Simulation summary

crystal & symmetry & case & theory & near-Fermi-level density of states (DOS, window half-width ≈ 0.2 eV) [states/eV per atom] \\
\hline
YHfSb & P4/nmm, No. 129 & (100) surface plane, 8.5 Å thick film & HSE06 & 0.830 \\